Computed values

Crystal  Space group  Case  Theory  Result
tetragonal LaRhAs (lanthanum rhodium arsenide)  #109  (101) face  DFT (r2SCAN)  surface formation energy 1.23 J/m²
CaVSi4O11  Pna21  -  r²SCAN+U  incompressibility 43 GPa
Ru2TaGe  I4/mmm  -  r²SCAN+rVV10  atomic volume 14.6 A^3/atom
AlB2-type niobium diboride  #191  -  DFT-PBEsol  magnetization M 0.00 Bohr magnetons per atom
rhombohedral intermetallic Lu3Fe7Co2(01-12) surface  #166  -  DFT (r2SCAN)  surface formation energy 1.98 J/m²
tetragonal intermetallic Ta4CoBe(100) surface  #97  ISPIN = 1  DFT (r2SCAN)  surface formation energy 2.98 J/m²
ZnWO4  P2/c  -  DFT (r2SCAN)  calculated Eg^dir 3.34 eV
rhombohedral ZrNb3C4 (zirconium niobium carbide)  #166  -  r²SCAN+rVV10  mean linear thermal expansion coefficient at room temperature within the full quasi-harmonic approximation (r2SCAN) 6.8 ×10⁻⁶ K⁻¹; fraction of the positive contribution to thermal expansion canceled by modes with negative Grüneisen parameters at room temperature (r2SCAN) 0.00 %
hexagonal YSeF (yttrium fluoroselenide)  #194  -  DFT (r2SCAN)  magnetization M 0.00 Bohr magnetons per atom
orthorhombic Gd2MgO4 (gadolinium magnesium oxide)  #62  -  DFT (r2SCAN)  ΔE for the lowest-energy site swap of two unlike atoms -0.11 eV
tetragonal ZnSnSb2 (zinc tin antimonide)  #122  (001) face  DFT (r2SCAN)  surface formation energy 0.61 J/m²
MnGa2S4  I-4  -  r²SCANh  ΔHf -0.98 eV per atom
monoclinic ordered BeTe0.6Se0.4  #5  -  DFT (r2SCAN)  shear elastic modulus 48 GPa; Young's modulus (Y) 115 GPa
orthorhombic intermetallic CaNiAl4  #63  -  DFT (r2SCAN)  density 3.28 g cm⁻³; cohesion energy 3.95 eV per atom; density of states at the Fermi level 0.299 per eV per atom
RhTaO4  I41md  (100) surface  DFT (r2SCAN)  IP 6.36 eV
tetragonal Fe15GaGe4 (iron gallium germanide)  #123  (110) face  DFT (r2SCAN)  surface formation energy 2.15 J/m²
K2Sc3Te6  C2/m  -  DFT (r2SCAN)  ΔHf -1.39 eV per atom
Ni3Sn-type Rh3Mo(20-21) surface  -  -  DFT (r2SCAN)  surface formation energy 2.73 J/m²
monoclinic CsGaP (cesium gallium phosphide)  #12  (001) face  r²SCAN+rVV10  surface formation energy 0.12 J/m²
BiMg2O2(AsO4)  Cmcm  -  a fit to the RPA's screening (on r²SCAN's bands)  screening parameter μ 1.35 Å⁻¹
monoclinic Ca3BiMn4O12 (calcium bismuth manganese oxide)  #6  neutral vacant O site (Va_O), oxygen chemical potential at its upper limit  DFT (r2SCAN)  E_form 2.76 eV
triclinic Ba2Ru7O18 (barium ruthenium oxide)  #2  -  DFT (r2SCAN)  magnetization M 0.00 Bohr magnetons per atom
CaPdZn  Pnma  -  DFT (r2SCAN)  ΔHf -0.65 eV per atom
tetragonal Ca2BeN2 (calcium beryllium nitride)  #139  -  hybrid DFT (HSE06)  calculated energy band gap 2.02 eV
cubic AuCdSb (gold cadmium antimonide)  #216  -  DFT (r2SCAN)  shear elastic modulus 16 GPa; Young's modulus (Y) 46 GPa
monoclinic ScV2O6 (scandium vanadium oxide)  #11  -  r²SCAN+U  atomic volume 12.5 A^3/atom
monoclinic Mn3Ga2O8 (manganese gallium oxide)  #12  -  r²SCAN+U  ΔHf -2.02 eV per atom
monoclinic SrGa(HAsO4)(AsO4)·2H2O  #4  ISPIN = 1  r²SCAN+rVV10  density 3.36 g cm⁻³; cohesion energy 4.31 eV per atom
tetragonal Cu3BSe4  #121  -  r²SCAN+rVV10  magnetization M 0.00 Bohr magnetons per atom
AgCdInSe3  I-42d  -  hybrid DFT (HSE06)  calculated Eg^dir 1.05 eV; calculated energy gap including spin-orbit interaction 0.98 eV
cubic intermetallic Pt6CuGa(211) surface  #225  -  DFT (r2SCAN)  surface formation energy 1.77 J/m²
tetragonal MgAl2Se4 (magnesium aluminum selenide)  #82  -  hybrid DFT (HSE06)  calculated energy band gap 3.78 eV